Relaxed structures from a DFT study of interstitial Ni at the P core of the 30° Shockley partial in InP (F-43m)

They can include metastable forms and reference structures, such as a clean host or a free molecule. Learned potentials proposed many of the starting structures, and made any amorphous part.

The defect in the dipole's cell (In288NiP288, charge +1, net moment 1 μB), relaxed in r2SCAN:
577
Lattice="22.3452 -20.4671 0.9988 21.172 20.4671 -0.9253 0 0 16.707" pbc="T T T"
P 13.006 9.788 -0.406
In 27.545 7.222 -0.253
P 27.513 9.776 -0.253
In 15.434 10.626 -0.277
In 29.909 10.639 -0.329
P 15.465 13.19 -0.255
P 17.894 6.388 -0.227
P 25.142 6.374 -0.192
In 20.312 7.227 -0.191
P 20.283 9.782 -0.208
In 22.695 10.629 -0.202
P 22.694 13.185 -0.166
In 17.889 14.039 -0.176
In 25.098 14.037 -0.199
In 25.213 3.821 -0.132
P 17.967 16.598 -0.089
P 25.128 16.592 -0.128
In 20.392 17.468 -0.07
In 15.86 0.442 0.035
In 22.941 0.415 0.028
P 13.523 -0.48 0.14
P 18.302 -3.832 0.213
In 20.707 -2.983 0.175
In 27.998 -2.986 0.239
In 13.554 -3.034 0.302
P 30.528 -7.23 0.393
P 32.97 -3.744 0.374
In 11.183 -6.569 0.478
In 32.947 -6.332 0.485
P 11.235 -4.053 0.512
P 8.746 -7.289 0.638
In 6.344 -3.003 0.715
In 35.414 -2.964 0.835
P 6.393 -0.441 0.861
In 4.06 0.47 0.983
P 42.963 -0.44 1.091
In 40.574 0.427 1.156
P 4.409 3.004 1.24
P 35.656 -0.417 1.262
In 6.861 3.834 1.298
P 6.922 6.39 1.418
In 35.963 3.912 1.508
P 9.975 -0.633 1.633
P 35.978 6.452 1.555
In 9.36 7.203 1.616
P 11.893 2.922 1.716
P 33.547 3.155 1.723
In 31.144 7.291 1.707
P 31.135 9.832 1.742
In 11.795 10.665 1.664
In 14.303 3.826 1.844
P 14.245 6.383 1.763
P 28.761 6.394 1.833
P 16.653 9.786 1.823
In 26.309 10.63 1.841
In 28.81 3.84 1.888
P 21.524 6.377 1.905
In 16.669 7.227 1.852
In 23.933 7.225 1.895
P 23.903 9.781 1.884
In 19.074 10.63 1.88
P 19.089 13.189 1.915
P 26.302 13.185 1.872
In 21.502 14.043 1.931
P 19.183 2.976 1.955
P 26.422 2.971 1.962
In 21.594 3.823 1.971
P 21.561 16.601 2.017
In 23.97 17.471 1.984
P 24.177 -0.442 2.115
P 31.306 -0.45 2.056
In 12.246 0.412 2.143
In 19.347 0.427 2.135
In 26.572 0.419 2.08
In 21.946 -16.616 2.243
P 16.948 -0.427 2.186
In 33.546 0.676 2.155
P 19.537 -17.482 2.29
P 22.01 -14.059 2.332
In 24.427 -13.209 2.337
In 21.999 -6.39 2.34
P 21.93 -3.835 2.269
In 17.106 -2.98 2.304
In 24.342 -2.993 2.276
In 17.214 -13.183 2.394
P 17.208 -10.633 2.427
P 24.449 -10.649 2.371
In 19.617 -9.789 2.375
In 26.869 -9.806 2.417
P 19.588 -7.235 2.357
P 26.86 -7.244 2.388
In 14.757 -6.403 2.449
P 14.713 -3.847 2.416
P 29.239 -3.834 2.364
In 31.664 -2.979 2.416
In 29.282 -6.398 2.463
In 9.96 -3.097 2.481
P 31.727 -10.687 2.562
In 12.378 -9.816 2.568
P 12.362 -7.268 2.605
P 34.163 -7.224 2.6
In 7.529 -6.43 2.716
In 36.599 -6.412 2.823
P 7.555 -3.88 2.753
In 7.822 0.436 2.793
P 36.661 -3.848 2.908
In 39.11 -3.016 3.006
P 2.973 -0.437 3.091
P 39.369 -0.463 3.227
In 0.587 0.437 3.153
In 37.004 0.411 3.319
P 8.136 2.934 3.371
P 37.117 2.978 3.563
In 10.594 3.725 3.743
P 10.585 6.309 3.727
In 34.78 7.275 3.662
In 32.342 4.01 3.813
P 32.345 6.53 3.805
In 13.002 7.21 3.834
P 13.006 9.785 3.773
In 29.925 10.665 3.838
In 27.55 7.245 3.921
P 27.524 9.798 3.921
In 15.431 10.633 3.902
P 15.455 13.198 3.926
P 15.527 2.97 3.97
P 30.014 2.988 3.975
In 17.953 3.817 4.028
In 25.21 3.827 4.043
P 17.888 6.374 3.952
P 25.149 6.382 3.982
In 20.307 7.222 3.988
P 20.287 9.78 3.969
In 22.7 10.633 3.976
P 22.71 13.193 4.008
In 17.881 14.038 4.005
In 25.117 14.056 3.97
P 25.18 16.617 4.043
In 30.093 0.424 4.137
P 22.812 2.971 4.067
P 17.943 16.597 4.102
In 20.365 17.462 4.115
P 27.728 -0.454 4.208
P 20.581 -0.437 4.21
In 15.661 0.425 4.236
In 22.973 0.42 4.193
P 23.133 -17.473 4.331
In 25.554 -16.61 4.335
In 18.345 -16.616 4.389
P 25.629 -14.054 4.431
In 20.806 -13.203 4.427
P 23.21 -7.241 4.437
In 18.385 -6.392 4.449
P 18.313 -3.839 4.39
P 25.566 -3.845 4.383
In 20.715 -2.989 4.352
In 27.984 -2.999 4.427
P 13.223 -0.436 4.367
P 18.396 -14.057 4.471
In 28.055 -13.21 4.499
P 20.817 -10.645 4.462
P 28.09 -10.648 4.517
In 16.008 -9.796 4.527
In 23.232 -9.798 4.456
P 15.984 -7.246 4.517
In 25.629 -6.402 4.465
In 13.475 -2.988 4.48
P 13.607 -10.654 4.621
In 30.518 -9.803 4.631
P 30.529 -7.228 4.572
P 32.985 -3.752 4.557
In 11.112 -6.352 4.659
In 32.951 -6.341 4.665
P 11.056 -3.764 4.686
P 8.734 -7.253 4.784
In 6.419 -2.986 4.871
In 35.445 -2.998 5
P 6.734 -0.429 4.983
In 4.29 0.433 5.127
P 42.879 -0.444 5.281
In 33.548 0.671 5.314
P 35.788 -0.464 5.408
In 40.495 0.432 5.36
P 4.445 2.986 5.407
In 6.885 3.818 5.457
P 6.933 6.38 5.582
In 35.971 3.91 5.667
P 35.979 6.451 5.739
In 9.365 7.204 5.785
In 11.796 10.667 5.842
P 11.842 2.885 5.923
P 33.563 3.135 5.855
P 14.23 6.358 5.946
In 31.131 7.321 5.912
P 31.123 9.864 5.93
In 14.274 3.793 6.033
In 28.794 3.851 6.049
P 28.754 6.405 6.007
In 16.657 7.215 6.027
P 16.649 9.777 5.996
In 26.31 10.627 6.018
P 26.294 13.179 6.048
P 19.19 2.974 6.129
P 26.41 2.973 6.137
In 21.6 3.821 6.148
P 21.527 6.376 6.081
In 23.936 7.223 6.071
P 23.904 9.778 6.06
In 19.071 10.624 6.054
P 19.093 13.184 6.087
In 21.507 14.043 6.102
In 23.98 17.48 6.143
P 31.427 -0.406 6.199
P 21.57 16.602 6.183
P 16.966 -0.438 6.282
P 24.146 -0.446 6.307
In 19.361 0.424 6.272
In 26.531 0.42 6.284
In 21.93 -16.612 6.425
P 19.518 -17.479 6.472
P 22.003 -14.056 6.51
In 24.418 -13.198 6.517
P 24.447 -10.641 6.548
P 19.584 -7.236 6.544
In 21.995 -6.394 6.523
P 21.924 -3.839 6.453
P 29.254 -3.82 6.539
In 17.084 -2.989 6.464
In 24.335 -2.996 6.457
In 17.214 -13.184 6.573
P 17.206 -10.633 6.612
In 19.616 -9.79 6.557
In 26.87 -9.799 6.597
P 26.865 -7.238 6.564
In 14.768 -6.406 6.601
In 29.288 -6.387 6.641
P 14.686 -3.854 6.555
In 31.68 -2.945 6.588
In 12.103 0.401 6.56
P 31.729 -10.687 6.736
In 12.376 -9.824 6.699
P 12.374 -7.278 6.672
P 34.162 -7.224 6.782
In 7.52 -6.441 6.882
In 9.91 -3.107 6.91
In 36.593 -6.401 7.01
P 7.506 -3.892 6.957
P 36.642 -3.836 7.113
In 39.086 -2.997 7.194
P 3.001 -0.425 7.179
In 7.683 0.453 7.218
In 0.606 0.437 7.268
P 39.277 -0.439 7.432
In 36.889 0.465 7.574
P 8.094 2.969 7.574
P 9.931 -0.632 7.731
P 37.093 3.012 7.754
In 34.764 7.288 7.842
In 10.564 3.747 7.938
P 10.576 6.325 7.906
P 13.007 9.789 7.95
In 32.347 3.915 7.973
P 32.353 6.464 7.962
In 12.998 7.216 8.011
In 29.922 10.686 8.046
P 15.552 2.968 8.143
P 29.99 3.005 8.137
P 17.894 6.385 8.127
In 27.55 7.239 8.106
P 20.284 9.781 8.146
P 27.526 9.798 8.101
In 15.434 10.632 8.075
P 15.464 13.197 8.098
In 25.103 14.045 8.138
P 22.812 2.968 8.249
In 17.965 3.831 8.2
In 25.214 3.825 8.227
P 25.147 6.38 8.162
In 20.312 7.225 8.164
In 22.697 10.628 8.151
P 22.699 13.185 8.187
In 17.89 14.043 8.176
P 25.13 16.595 8.224
In 30.156 0.462 8.251
P 17.963 16.602 8.266
In 20.388 17.47 8.288
P 20.535 -0.433 8.396
P 27.775 -0.439 8.354
In 15.85 0.431 8.388
In 22.938 0.415 8.384
P 23.139 -17.475 8.497
In 25.562 -16.612 8.495
In 20.698 -2.985 8.526
P 13.512 -0.497 8.491
In 18.332 -16.615 8.575
P 25.632 -14.056 8.597
In 20.803 -13.204 8.608
P 20.82 -10.647 8.64
In 23.234 -9.799 8.636
P 23.216 -7.242 8.614
In 18.366 -6.389 8.629
In 25.633 -6.398 8.641
P 18.29 -3.833 8.561
P 25.574 -3.841 8.557
In 27.99 -2.985 8.599
P 18.393 -14.058 8.651
In 28.061 -13.223 8.666
P 28.092 -10.658 8.691
In 15.989 -9.791 8.705
P 15.958 -7.236 8.699
P 30.528 -7.232 8.749
P 32.975 -3.749 8.734
In 13.48 -3.061 8.669
P 13.577 -10.626 8.799
In 30.517 -9.807 8.806
In 11.24 -6.625 8.84
In 32.947 -6.333 8.842
P 11.132 -4.097 8.87
P 8.749 -7.218 8.957
In 6.346 -2.996 9.064
In 35.417 -2.933 9.196
P 6.391 -0.433 9.21
In 4.057 0.472 9.336
P 42.944 -0.437 9.438
In 40.548 0.426 9.501
P 35.609 -0.395 9.612
P 4.407 3.006 9.594
Ni 9.039 -5.112 9.745
In 6.861 3.832 9.655
P 6.922 6.389 9.773
In 35.926 3.896 9.869
P 35.972 6.442 9.911
P 9.98 -0.604 9.973
P 33.523 3.127 10.047
In 9.36 7.204 9.97
In 11.795 10.668 10.019
P 11.896 2.933 10.07
P 14.246 6.387 10.117
In 31.145 7.293 10.061
P 31.14 9.84 10.103
In 14.307 3.831 10.198
P 28.763 6.391 10.186
In 16.67 7.231 10.204
P 16.654 9.789 10.174
P 23.896 9.772 10.239
In 19.074 10.633 10.232
In 26.303 10.611 10.197
P 26.262 13.166 10.229
P 19.182 2.972 10.309
P 26.426 2.969 10.318
In 21.594 3.818 10.327
In 28.82 3.833 10.256
P 21.522 6.373 10.26
In 23.932 7.218 10.252
P 19.091 13.192 10.267
In 21.506 14.046 10.283
In 23.982 17.468 10.341
P 31.266 -0.456 10.352
In 26.571 0.416 10.439
P 21.568 16.604 10.372
P 16.944 -0.429 10.539
P 24.175 -0.443 10.47
In 12.257 0.426 10.491
In 19.346 0.424 10.491
P 19.526 -17.484 10.643
In 21.936 -16.62 10.597
P 21.927 -3.838 10.618
In 17.089 -2.982 10.649
In 24.339 -2.994 10.628
P 22.006 -14.062 10.686
In 17.205 -13.189 10.75
In 24.423 -13.212 10.693
P 24.445 -10.653 10.726
In 19.614 -9.792 10.729
P 19.585 -7.237 10.713
P 26.856 -7.25 10.741
In 21.996 -6.392 10.694
P 29.23 -3.842 10.716
In 33.508 0.661 10.68
P 17.205 -10.637 10.78
In 26.866 -9.81 10.771
In 14.771 -6.408 10.811
In 29.276 -6.402 10.817
P 14.693 -3.854 10.765
In 31.647 -2.96 10.756
P 31.727 -10.687 10.916
In 12.392 -9.83 10.933
In 10.016 -2.995 10.925
P 12.384 -7.285 10.981
P 34.163 -7.222 10.957
P 7.605 -3.9 11.053
In 7.473 -6.514 11.175
In 36.597 -6.403 11.176
In 7.812 0.426 11.152
P 36.658 -3.841 11.264
In 39.106 -3.01 11.361
P 2.97 -0.439 11.442
In 0.58 0.435 11.501
P 39.365 -0.46 11.579
In 36.98 0.381 11.682
P 8.135 2.927 11.726
P 37.1 2.961 11.917
In 34.779 7.268 12.021
In 10.591 3.725 12.098
P 10.584 6.309 12.081
P 13.006 9.786 12.127
In 32.377 3.99 12.165
P 32.348 6.516 12.152
In 13.001 7.212 12.188
In 29.93 10.629 12.216
P 15.527 2.972 12.324
P 30.038 2.968 12.326
P 17.887 6.375 12.305
P 25.151 6.375 12.338
In 20.306 7.222 12.341
In 27.554 7.232 12.28
P 20.284 9.78 12.322
P 27.522 9.786 12.279
In 15.431 10.634 12.253
In 22.697 10.632 12.33
P 15.455 13.199 12.276
In 25.11 14.055 12.34
P 22.817 2.968 12.423
In 17.954 3.818 12.382
In 25.218 3.82 12.401
P 22.706 13.191 12.365
In 17.881 14.04 12.358
P 25.214 16.613 12.392
In 30.121 0.391 12.481
P 17.945 16.598 12.455
In 20.367 17.463 12.469
P 27.736 -0.454 12.562
P 20.586 -0.437 12.566
In 15.662 0.427 12.591
In 22.981 0.417 12.554
P 23.13 -17.476 12.682
In 18.321 -16.624 12.742
In 25.553 -16.614 12.69
P 18.314 -3.839 12.731
P 25.563 -3.848 12.735
In 20.717 -2.989 12.701
P 13.222 -0.433 12.72
P 18.392 -14.063 12.823
P 25.629 -14.057 12.786
In 20.801 -13.207 12.78
P 20.815 -10.648 12.815
In 23.229 -9.8 12.81
P 23.209 -7.243 12.79
In 18.386 -6.392 12.807
In 25.627 -6.404 12.817
In 13.501 -2.981 12.849
In 27.98 -2.998 12.778
In 28.054 -13.211 12.852
P 28.091 -10.648 12.87
In 16.011 -9.799 12.883
P 15.987 -7.249 12.883
P 30.532 -7.226 12.923
P 32.988 -3.733 12.9
P 13.613 -10.661 12.988
In 30.519 -9.801 12.984
In 11.092 -6.347 12.998
In 32.95 -6.32 13.014
P 11.087 -3.758 13.088
P 8.735 -7.292 13.208
In 6.482 -3.038 13.217
P 6.74 -0.462 13.339
In 35.455 -2.976 13.363
In 4.298 0.418 13.478
In 33.593 0.652 13.493
P 42.881 -0.445 13.634
In 40.496 0.43 13.71
P 35.838 -0.472 13.816
P 4.449 2.975 13.758
In 6.885 3.817 13.81
P 6.933 6.379 13.935
In 35.959 3.901 14.022
P 35.985 6.444 14.094
In 9.364 7.204 14.139
P 33.573 3.101 14.22
In 11.794 10.671 14.194
P 11.841 2.886 14.277
P 14.23 6.359 14.299
In 31.147 7.283 14.268
P 16.648 9.777 14.348
P 31.141 9.822 14.291
In 14.273 3.795 14.386
In 28.817 3.83 14.393
P 21.526 6.376 14.434
P 28.761 6.387 14.363
In 16.657 7.215 14.38
In 23.935 7.221 14.423
P 23.9 9.776 14.414
In 19.07 10.625 14.408
In 26.307 10.62 14.374
P 19.091 13.185 14.44
P 26.293 13.174 14.413
P 19.191 2.976 14.482
P 26.424 2.967 14.495
In 21.601 3.822 14.5
In 21.503 14.044 14.458
P 21.581 16.603 14.533
In 23.996 17.476 14.489
P 16.97 -0.436 14.636
P 31.479 -0.383 14.557
In 19.364 0.426 14.625
In 26.556 0.415 14.644
P 24.164 -0.444 14.667
P 19.515 -17.48 14.82
In 21.927 -16.614 14.776
P 21.926 -3.837 14.804
In 17.113 -2.988 14.815
In 24.338 -2.995 14.809
P 22.003 -14.057 14.863
In 17.215 -13.185 14.925
In 24.418 -13.199 14.87
P 24.448 -10.641 14.901
In 19.618 -9.79 14.911
In 26.87 -9.799 14.95
P 19.588 -7.235 14.9
P 26.867 -7.237 14.917
In 21.999 -6.392 14.877
P 14.725 -3.859 14.904
P 29.258 -3.819 14.887
In 31.677 -2.914 14.924
In 12.105 0.402 14.917
P 17.211 -10.634 14.968
P 12.35 -7.268 15.034
In 14.754 -6.414 14.96
In 29.29 -6.384 14.991
P 31.729 -10.687 15.09
In 12.378 -9.815 15.058
P 34.16 -7.22 15.131
In 7.523 -6.461 15.293
P 7.539 -3.914 15.339
In 9.934 -3.097 15.298
In 36.595 -6.409 15.364
P 36.65 -3.848 15.466
In 39.09 -2.997 15.549
P 3.005 -0.428 15.532
In 0.611 0.436 15.62
In 7.679 0.445 15.57
P 39.317 -0.444 15.804
In 36.937 0.462 15.92
P 8.091 2.964 15.927
P 9.931 -0.623 16.098
P 37.107 3.011 16.105
In 34.768 7.291 16.189
In 10.561 3.743 16.293
In 32.371 3.899 16.309
P 10.575 6.322 16.26
P 32.365 6.448 16.331
In 12.996 7.214 16.364
P 15.556 2.975 16.496
P 30.008 3.002 16.5
In 30.203 0.46 16.596
P 22.811 2.967 16.601
In 17.968 3.837 16.552
P 20.538 -0.432 16.749
P 27.813 -0.436 16.724
P 23.142 -17.476 16.847
In 25.566 -16.616 16.845
In 18.343 -16.613 16.927
P 25.634 -14.058 16.949
P 25.579 -3.836 16.911
P 18.399 -14.056 17.004
In 20.808 -13.202 16.96
In 28.062 -13.222 17.018
P 28.092 -10.656 17.044
P 20.824 -10.644 16.994
In 23.237 -9.795 16.989
P 23.221 -7.238 16.968
In 18.366 -6.388 16.982
In 25.638 -6.394 16.993
In 15.991 -9.791 17.059
P 15.957 -7.236 17.054
P 13.579 -10.623 17.154
In 30.518 -9.806 17.159
